Computed values

* Cu1 Ga1 Sr1 (space group No. 198): DFT-r2SCAN Cu quadrupolar coupling constant C_Q (absolute value) 26.1 MHz, highest nuclear quadrupole resonance frequency of copper 13.1 MHz, gallium electric field gradient (V_zz) 8.83 ×10²¹ V/m², electric field gradient asymmetry η at the gallium nucleus 0.00, Ga quadrupolar coupling constant C_Q (absolute value) 36.5 MHz, highest nuclear quadrupole resonance frequency of gallium 18.3 MHz
* Ir1 La1 Zn11 (space group No. 12): DFT-r2SCAN 11 component of the elastic stiffness tensor in Voigt notation 166 GPa, 12 component of the elastic stiffness tensor in Voigt notation 62.7 GPa, 13 component of the elastic stiffness tensor in Voigt notation 65.9 GPa, 22 component of the elastic stiffness tensor in Voigt notation 171 GPa, 23 component of the elastic stiffness tensor in Voigt notation 75.5 GPa, 33 component of the elastic stiffness tensor in Voigt notation 151 GPa